First-principles data

Compound	System	Method	Remark	Result
non-crystalline Ga-Zn oxide of metal composition Ga:Zn = 2:1	O atom (neighbours Ga at 1.94 Å (which has 4 O), Ga at 1.96 Å (4 O), Ga at 1.99 Å (4 O)), defect-free quenched configuration #3, spectral broadening 1 eV, measured ZnO peak used as the energy calibration standard	LAK with a full core hole on r2SCAN geometries	such values missed their lab check; a learned potential made the glass	oxygen K-edge photoabsorption onset (defined by σ reaching 0.25 Mb) 532.97 eV; normalized first moment of the O K-edge XAS spectrum over 528–548 eV 538.29 eV; E_peak (O K-edge XAS, peak 1 of 2) 534.5 eV; energy of the 2nd of 2 peaks in the O K-edge XANES 538.2 eV
a-In–Ga–Zn–O with cation ratio In:Ga:Zn = 1:2:1	O atom (neighbours Zn at 1.99 Å (which has 4 O), In at 2.16 Å (6 O), Ga at 2.18 Å (5 O), In at 2.23 Å (6 O)), defect-free quenched configuration #5, spectral broadening 1 eV, measured ZnO peak used as the energy calibration standard	LAK with a full core hole on r2SCAN geometries	such values missed their lab check; a learned potential made the glass	oxygen K-edge photoabsorption onset (defined by σ reaching 0.25 Mb) 531.65 eV; normalized first moment of the O K-edge XAS spectrum over 528–548 eV 538.11 eV; E_peak (O K-edge XAS, peak 1 of 2) 534.1 eV; energy of the 2nd of 2 peaks in the O K-edge XANES 538.4 eV
a-InGaZnO4 (cooling rate 3 K/ps)	O atom (neighbours Zn at 1.85 Å (which has 4 O), Zn at 1.92 Å (5 O), Zn at 2.07 Å (4 O), In at 2.13 Å (5 O)), defect-free quenched configuration #6, spectral broadening 1 eV, measured ZnO peak used as the energy calibration standard	LAK with a full core hole on r2SCAN geometries	such values missed their lab check; a learned potential made the glass	oxygen K-edge photoabsorption onset (defined by σ reaching 0.25 Mb) 532.05 eV; normalized first moment of the O K-edge XAS spectrum over 528–548 eV 538.74 eV; E_peak (O K-edge XAS, peak 1 of 3) 533.4 eV; energy of the 2nd of 3 peaks in the O K-edge XANES 535.2 eV; O K-edge photoabsorption peak location (no. 3 of 3) 537.5 eV
a-In–Ga–Zn–O with cation ratio In:Ga:Zn = 1:3:6	O atom (neighbours Zn at 1.92 Å (which has 4 O), Zn at 1.94 Å (4 O), In at 2.02 Å (4 O)), defect-free quenched configuration #7, spectral broadening 1 eV, measured ZnO peak used as the energy calibration standard	r2SCAN with half a core hole	such values missed their lab check; a learned potential made the glass	oxygen K-edge photoabsorption onset (defined by σ reaching 0.25 Mb) 531.16 eV; normalized first moment of the O K-edge XAS spectrum over 528–548 eV 538.63 eV; E_peak (O K-edge XAS, peak 1 of 2) 536.8 eV; energy of the 2nd of 2 peaks in the O K-edge XANES 542.9 eV
amorphous In-Ga-Zn oxide (In:Ga:Zn = 2:1:3)	O atom (neighbours Zn at 1.91 Å (which has 4 O), Zn at 1.91 Å (4 O), Zn at 1.96 Å (4 O), Zn at 2.30 Å (5 O); 2.58 Å from the defect) at an O vacancy (charge +2; the missing O was bonded to 1 In and 2 Zn; nearest metals Zn at 2.2 Å, Zn at 2.3 Å, In at 2.4 Å, Zn at 3.1 Å and In at 3.1 Å), 1 eV broadening, energy scale calibrated to ZnO's measured peak	r2SCAN with half a core hole	such values missed their lab check; a learned potential made the glass	oxygen K-edge photoabsorption onset (defined by σ reaching 0.25 Mb) 530.84 eV; normalized first moment of the O K-edge XAS spectrum over 528–548 eV 538.91 eV; E_peak (O K-edge XAS, peak 1 of 3) 534.8 eV; energy of the 2nd of 3 peaks in the O K-edge XANES 537.0 eV; O K-edge photoabsorption peak location (no. 3 of 3) 542.2 eV
a-In–Ga–Zn–O with cation ratio In:Ga:Zn = 3:2:1	O atom (neighbours Ga at 1.83 Å (which has 4 O), In at 2.05 Å (5 O), In at 2.14 Å (6 O)), defect-free quenched configuration #1, spectral broadening 1 eV, measured ZnO peak used as the energy calibration standard	r2SCAN with half a core hole	such values missed their lab check; a learned potential made the glass	oxygen K-edge photoabsorption onset (defined by σ reaching 0.25 Mb) 531.68 eV; normalized first moment of the O K-edge XAS spectrum over 528–548 eV 538.72 eV; E_peak (O K-edge XAS, peak 1 of 2) 536.6 eV; energy of the 2nd of 2 peaks in the O K-edge XANES 541.4 eV
amorphous Ga-Zn oxide (Ga:Zn = 5:1)	O atom (of a hydroxyl; neighbours Ga at 1.84 Å (which has 4 O), Ga at 1.95 Å (5 O); H at 0.977 Å; 0.98 Å from the defect) at interstitial H (charge +1; as a hydroxyl; nearest metals Ga at 2.4 Å, Ga at 2.4 Å, Ga at 2.8 Å, Zn at 2.9 Å and Ga at 3.0 Å), 1 eV broadening, energy scale calibrated to ZnO's measured peak	r2SCAN with a full core hole	such values missed their lab check; a learned potential made the glass	oxygen K-edge photoabsorption onset (defined by σ reaching 0.25 Mb) 534.45 eV; normalized first moment of the O K-edge XAS spectrum over 528–548 eV 539.79 eV; E_peak (O K-edge XAS, peak 1 of 2) 536.4 eV; energy of the 2nd of 2 peaks in the O K-edge XANES 542.0 eV
non-crystalline In-Zn oxide of metal composition In:Zn = 5:1	O atom (neighbours In at 2.10 Å (which has 5 O), In at 2.17 Å (6 O), In at 2.24 Å (6 O), In at 2.26 Å (6 O)), defect-free quenched configuration #4, spectral broadening 1 eV, measured ZnO peak used as the energy calibration standard	r2SCAN with a full core hole	such values missed their lab check; a learned potential made the glass	oxygen K-edge photoabsorption onset (defined by σ reaching 0.25 Mb) 531.49 eV; normalized first moment of the O K-edge XAS spectrum over 528–548 eV 538.22 eV; E_peak (O K-edge XAS, peak 1 of 4) 533.4 eV; energy of the 2nd of 4 peaks in the O K-edge XANES 536.2 eV; O K-edge photoabsorption peak location (no. 3 of 4) 538.7 eV; O K-edge XAS peak position (4th of 4 peaks) 541.5 eV
a-In–Ga–Zn–O with cation ratio In:Ga:Zn = 1:4:1	O atom (neighbours Ga at 1.90 Å (which has 4 O), Ga at 1.91 Å (5 O), In at 2.18 Å (5 O)), defect-free quenched configuration #5, spectral broadening 1 eV, measured ZnO peak used as the energy calibration standard	LAK with a full core hole on r2SCAN geometries	such values missed their lab check; a learned potential made the glass	oxygen K-edge photoabsorption onset (defined by σ reaching 0.25 Mb) 532.22 eV; normalized first moment of the O K-edge XAS spectrum over 528–548 eV 538.52 eV; E_peak (O K-edge XAS, peak 1 of 3) 534.4 eV; energy of the 2nd of 3 peaks in the O K-edge XANES 540.7 eV; O K-edge photoabsorption peak location (no. 3 of 3) 544.9 eV
amorphous Ga-Zn oxide (Ga:Zn = 1:5)	O atom (neighbours Zn at 1.95 Å (which has 4 O), Zn at 1.97 Å (4 O), Zn at 1.98 Å (4 O), Zn at 1.99 Å (4 O)), defect-free, quenched sample 4, 1 eV broadening, energy scale calibrated to ZnO's measured peak	r2SCAN with half a core hole	such values missed their lab check; a learned potential made the glass	oxygen K-edge photoabsorption onset (defined by σ reaching 0.25 Mb) 532.05 eV; normalized first moment of the O K-edge XAS spectrum over 528–548 eV 538.94 eV; E_peak (O K-edge XAS, peak 1 of 3) 536.7 eV; energy of the 2nd of 3 peaks in the O K-edge XANES 543.1 eV; O K-edge photoabsorption peak location (no. 3 of 3) 546.1 eV
a-In–Ga–Zn–O with cation ratio In:Ga:Zn = 2:1:1	O atom (neighbours In at 2.05 Å (which has 5 O), In at 2.09 Å (6 O), In at 2.19 Å (6 O); 2.94 Å from the defect) at an O vacancy (charge 0; the missing O was bonded to 1 In, 2 Ga and 1 Zn; nearest metals Ga at 1.6 Å, Ga at 1.6 Å, In at 2.2 Å, Zn at 2.4 Å and In at 3.7 Å), spectrum broadened by 1 eV, photon energies calibrated using the experimental ZnO peak	LAK with a full core hole on r2SCAN geometries	such values missed their lab check; a learned potential made the glass	oxygen K-edge photoabsorption onset (defined by σ reaching 0.25 Mb) 530.89 eV; normalized first moment of the O K-edge XAS spectrum over 528–548 eV 538.15 eV; E_peak (O K-edge XAS, peak 1 of 2) 533.1 eV; energy of the 2nd of 2 peaks in the O K-edge XANES 538.3 eV
a-In–Ga–Zn–O with cation ratio In:Ga:Zn = 2:3:1	O atom (neighbours Ga at 1.86 Å (which has 4 O), Ga at 1.87 Å (4 O), In at 2.20 Å (6 O)), defect-free quenched configuration #6, spectral broadening 1 eV, measured ZnO peak used as the energy calibration standard	r2SCAN with a full core hole	such values missed their lab check; a learned potential made the glass	oxygen K-edge photoabsorption onset (defined by σ reaching 0.25 Mb) 532.60 eV; normalized first moment of the O K-edge XAS spectrum over 528–548 eV 538.21 eV; energy of the absorption maximum in the single-peaked O K-edge spectrum 535.4 eV